HSE06 predicts that (Ca, Si)-codoped w-GaN with Ca on 16.7% and Si on 16.7% of cation sites (stress-free, one quasi-random Ga32Ca8Si8N48 cell, single domain) (remark: not checked against measurements) has a C11 of 284 GPa, a C12 of 120 GPa, a C13 of 96 GPa, a C33 of 283 GPa and a C44 of 80 GPa.
r²SCAN+rVV10 predicts that the reaction Ru(tmm)(CO)3 → Ru(tmm)(CO)2* + CO (Ru(tmm)(CO)3 = tricarbonyl(trimethylenemethane)ruthenium) at a full inhibitor layer of acetic acid (bound by AcOH + OH* → C2H3O2* + H2O; 3.4 per nm²) on amorphous WO3 with an OH density of 4.1 nm⁻², as a model of native W oxide (1.46 nm² cell) (remark: not checked against measurements; from a constrained structure, not a true saddle; one patch of a glass that a learned potential made) has an apparent activation energy relative to the separated reactants of 0.95 eV, an activation barrier relative to the adsorbed state of 1.73 eV and a change in transition-state energy due to the inhibitor (inhibited − uninhibited, most favorable site on each) of 0.01 eV.
r²SCAN+rVV10 gives the ligand transfer O* + SF4 → O-SF3* + F*, which hands F to a top Zr atom (originally bonded to 6 O) on bare monoclinic ZrO2(-111) (1.33 nm² cell) (remark: not checked against measurements) a pre-reaction adsorption energy, negative for a bound state of -0.93 eV, a reaction energy from the separated reactants to the product of -1.85 eV and a reaction energy relative to the separated reactants, at the most favorable site found of -1.93 eV.
r2SCAN gives Zn in hcp Ru at the symmetric tilt grain boundary with boundary plane (11-24) and rotation axis [1-100] (substituting on the most compressed Ru site, one solute atom per 0.65 nm²) (remark: this method missed its lab check) a segregation energy from substitutional solution in bulk ruthenium (negative when the solute is bound) of -0.24 eV.